Calculated properties

formula & symmetry & case & method & result \\
\hline
platinum silicide (Pt2Si3) & P6_3/mmc, #194 & - & LAK & density of states within about 0.2 eV of the Fermi level 0.246 states/eV per atom \\
intermetallic Fe2CoAl2Ga2 & Fmmm, #69 & -4.5% biaxial strain in the (001) plane & HSE06 & density of states within about 0.2 eV of the Fermi level 0.169 states/eV per atom \\
MnCaAsH & P4/nmm, #129 & - & HSE06 & density of states within about 0.2 eV of the Fermi level 0.232 states/eV per atom; spin polarisation near the Fermi level -11.45 %; largest spin moment on one atom 2.804 μB \\
MnP-type tungsten monophosphide & Pnma, #62 & +1.5% uniaxial strain along [010] & LAK & density of states within about 0.2 eV of the Fermi level 0.354 states/eV per atom \\